Calculated properties

Crystal & Space group & Case & Theory & Remark & Result \\
\hline
rhombohedral RbLi2BiCl6 & #148 & - & WC & - & calculated electronic band gap 3.71 eV \\
tetragonal CsK2MnSe4 & #121 & - & mBJ & - & largest atomic spin magnetic moment 1.936 Bohr magnetons \\
β-Nb2C & P-31m & +1.12% shear strain between [11-20] and [1-100] & MS2 & - & DOS near E_F (about ±0.2 eV) 0.419 states/eV per atom \\
Ba3NiO4 & R-3c & - & HSE12s & - & calculated electronic band gap 4.09 eV \\
delafossite silver indium oxide & - & - & DFT (r2SCAN) & doubtful & hole effective mass (harmonic mean over directions) 1.196 m_e \\
rhombohedral SnPb4Se5 & #166 & under uniaxial strain of +2.4% in the [1-100] direction & hybrid DFT (HSE06) & - & calculated minimum vertical band gap 0.587 eV \\
Sc6Mn3AlGa2C3 & C2/m & -2.4% uniaxial strain along [100] & DFT (r2SCAN) & - & lattice constant a 9.538 angstrom; lattice parameter b 6.479 angstrom; c 7.404 angstrom; volumetric mass density 4.698 g/cm^3; ⟨d_NN⟩ 2.213 angstrom; shortest C nearest-neighbour distance 1.830 angstrom \\
tetragonal Ag4Cd5Al & #123 & - & DFT (r2SCAN) & doubtful & DOS near E_F (about ±0.2 eV) 0.288 states/eV per atom \\